Calculated properties

We ran PBEsol on BeO4Y2 [Pnma] and found that its formation energy from the elements is -3.38 eV atom⁻¹.

When O8Rb3Ta [I-42m] is calculated with PBEsol, the ρ_calc is 4.73 g/cc and the energy above the convex hull of competing phases is 92 meV per atom.

When AgInTe4Zn2 [I-4] (temperature: 300, grain: 20) is calculated with Boltzmann equation in the hybrid HSE06, the average lattice thermal conductivity at 300 K from the Boltzmann transport equation (HSE06) is 4.39 W/(m K), the smallest principal value of the HSE06 BTE lattice thermal conductivity tensor at 300 K is 4.32 W/(m K), the κ_ph anisotropy ratio (max/min, 300 K, HSE06-BTE) is 1.02, the average phonon broadening relative to mode frequency at 300 K from the BTE with the HSE06 hybrid functional is 1.49 %, the wave-like tunneling fraction of κ_L at 300 K from the Boltzmann transport equation with HSE06 is 1.92 % and the HSE06 mean lattice thermal conductivity κ_lat at 300 K including boundary scattering in 20 nm grains is 1.09 W/(m K).

We ran r²SCAN on Mn3PtTi4 [Pmmm] and found that its ratio of the second-largest to the largest principal plasma energy is 0.82, its fraction of incident solar radiation absorbed by a flat surface is 42 %, its visible light transmission (VLT) at 10 nm film thickness is 19 %, its −ε′/ε″ (633 nm) is 0.00, its R at 633 nm is 55 % and its polarization-dependent reflectance difference (633 nm) is 3 points.

We ran r²SCAN on N4Ti2Zr [Cmcm] and found that its ρ_calc is 5.56 g/cc, its energy above the convex hull of competing phases is 12 meV per atom, its cohesive energy per atom is 6.61 eV atom⁻¹ and its N(E_F) is 0.06 per eV per atom.

When CaCu4P4Pr2 [C2/m] is calculated with r²SCAN, the formation energy from the elements is -0.86 eV atom⁻¹.

When AlSiCN [Pmn21] is calculated with r2SCAN, for one domain at 0 K, the magnitude of the longitudinal piezoelectric coefficient d_33 along c is 2.1 pC/N.

When CaLiSb [Pnma] is calculated with HSE06, the computed direct band gap is 1.22 eV.

When Nb2O9Sb2Sr(105) [I4/mmm] (alt. termination) is calculated with r²SCAN (remark: perhaps lowered by a distortion), the surface energy γ is 0.73 J/m2.

When AsC2Sc4 [Cmcm] (wavelength: 633, thickness: 10) is calculated with PBEsol, from the optical spectrum, the Drude plasma frequency is 1.84 eV.

We ran r²SCAN on Bi2La3Te [Immm] and found that its electrical resistivity at 300 K is 26.8 μΩ·cm.

When BaP3 [C2/m] is calculated with r²SCAN, the modulus of rigidity is 25 GPa and the Young's modulus is 64 GPa.

When MgSn [P4/mmm] is calculated with r²SCAN, the net spin moment is 0.00 μB per atom.

In experiments on CoO4S (Cmcm), the density is 3.86 g/cm³ (α, 298 K, crystallographic). We ran r²SCAN on CoO4S [Cmcm] and found that its ρ_calc is 3.87 g/cc, its energy above the convex hull of competing phases is -75 meV per atom and its cohesive energy per atom is 4.58 eV atom⁻¹.

When Ga8Tb3 [C2/m] is calculated with r²SCAN, the average volume per atom is 19.9 Å³ per atom.

When α-SiZr [Pnma] is calculated with r2SCAN, with independent particles, the imaginary refractive index k of the film at 365 nm is 2.44 and the film n at 365 nm is 2.92.

We ran r²SCAN on the (01-12) surface of Li4OsH6 [R-3c] and found that its surface energy γ is 0.71 J/m2.

We ran Meep, on PBEsol on Al2NiSc [Cmcm] (gap: HSE06, wavelength: 365, period: 100, width: 30, height: 150) and found that its wire-grid polarizer extinction ratio at 365 nm is 26.9 dB and its transmittance of the wire-grid polariser at a wavelength of 365 nm is 65 %.

In experiments on CdS (P63mc), the static permittivity is 9.02 (300 K, for shear acoustic mode). When zinc-blende CdS [F-43m] is calculated with r2SCANh, the static ε_r is 8.7.

When AsBeLi [P4/nmm] is calculated with HSE06, the phonon thermal conductivity in the direction of highest conductivity at 300 K from HSE06 Boltzmann transport calculations is 10.56 W/(m K).

We ran r²SCAN on HfZrC [C2/m] and found that its average volume per atom is 16.8 Å³ per atom.

We ran r2SCAN+rVV10 on AsCu8 [I4/mmm] and found that its net spin moment is 0.00 μB per atom.

When Ca5O6Sc [C2/m] is calculated with r²SCAN, the incompressibility is 127 GPa.

When cubic NaO3W is calculated with r2SCAN+DMFT at 600 K, the sensitivity of the electrical resistivity to a factor-of-ten decrease in the assumed scattering rate is 87 %.

When CaIn4 [C2/m] is calculated with r2SCAN+rVV10, the average volume per atom is 27.0 Å³ per atom.

We ran r²SCAN on Co16Ge7Hf6 [Fm-3m] and found that its formation energy from the elements is -0.39 eV atom⁻¹.

We ran AMSET without the carriers' screening of phonons (r2SCAN's bands fitted to HSE06's, with spin-orbit coupling) on CdInSbTe [R3m] and found that its μ_h (AMSET, 600 K) is 91 cm² V⁻¹ s⁻¹, its maximum p-type power factor at 600 K from AMSET is 17.5 μW/(cm K²), its Seebeck coefficient calculated with AMSET at 600 K and a hole concentration of 10¹⁹ cm⁻³ is 298 μV K⁻¹, its dimensionless figure of merit at 600 K, optimized over hole concentration, for an assumed phonon thermal conductivity is 0.58, its μ_h (AMSET, 600 K, second-best axis) is 117 cm² V⁻¹ s⁻¹ and its intrinsic hole–polar-phonon scattering rate at 600 K is 50.7 per ps.

When AlFeH6Na [P312] is calculated with r2SCAN+rVV10, the net spin moment is 0.00 μB per atom.

We ran r²SCAN on Cu2CdSiS4 [I-42m] and found that its net spin moment is 0.00 μB per atom.

When Ba4O9Pt3 [P1] is calculated with r2SCAN0, the net spin moment is 0.00 μB per atom.

When CTiZr [Imma] (spin-orbit: if heavy) is calculated with phonons alone in r2SCAN, at 300 K, the resistivity due to electron-phonon scattering at 300 K is 46.64 μΩ·cm and the r2SCAN electron mean free path at 300 K, including any spin-orbit correction is 8.2 nm.

When Cr2O7P2 [C2/m] is calculated with r2SCAN+U, the modulus of rigidity is 46 GPa and the Young's modulus is 119 GPa.